First-principles data

We ran r2SCAN on HSE06 geometries on Ge incorporated on the Al sublattice neighboring Ge incorporated on the Al sublattice in wurtzite aluminum nitride (P63mc) (charge -1, spin 1/2, about Cs symmetry, nucleus: Al with 4 N at 1.82 to 1.90 Å, 4.42 Å from the atom with the most spin, mean of 2 alike) (remark: this charge is never the stable one; the isotropic part lacks core polarization) and found that its ²⁷Al Fermi contact coupling A_iso is 6.88 MHz and its ²⁷Al dipolar hyperfine coupling b (A_∥ = a_iso + 2b) is 0.18 MHz.